Simulation summary

| formula | case | functional | remark | result |
|---|---|---|---|---|
| methylated a-SiO$_{2}$ slab modeling SiOCH, bearing 2.8 Si-CH$_{3}$ groups and 1.4 OH groups per nm² | reaction C10H23Si* + H2 → C10H24Si + H* at a full inhibitor layer of (dimethylamino)dimethyl(octyl)silane (bound by SiMe2(nOct)(NMe2) + H* → SiC10H23* + C2H7N; 0.7 per nm²), 1.45 nm² cell, gas at 10 Pa | transition-state theory on ωB97M-V//r2SCAN+rVV10 | r2SCAN+rVV10 missed its lab check on layers' densities and losses; crowded by its periodic images; one patch of a glass that a learned potential made; the slab may have a lower form | log10 of the net rate per site in s⁻¹, ignoring competing reactions (150 °C) -29.3; log10 of the net rate per site in s⁻¹, ignoring competing reactions (250 °C) -23.1; log10 of the net rate per site in s⁻¹, ignoring competing reactions (350 °C) -18.9; log10 of the net rate per site in s⁻¹, ignoring competing reactions (450 °C) -15.9 |
| TiN (100), bare | reaction Ru(cymene)(chd) → Ru(chd)* + cymene* (Ru(cymene)(chd) = (1,3-cyclohexadiene)(p-cymene)ruthenium) at a full inhibitor layer of aniline (bound by aniline → C6H6N* + ½ H2; 4.5 per nm²), 1.78 nm² cell, gas at 10 Pa | transition-state theory on rev-vdW-DF2//r2SCAN+rVV10 | not checked against measurements; a surface atom is drawn up, over an unknown barrier; from a constrained structure, not a true saddle; its electronic state is in doubt; the final products' energy is unknown; with estimated vibrations | log10 of the net rate per site in s⁻¹, ignoring competing reactions (150 °C) -68.2; log10 of the net rate per site in s⁻¹, ignoring competing reactions (250 °C) -55.6; log10 of the net rate per site in s⁻¹, ignoring competing reactions (350 °C) -47.1 |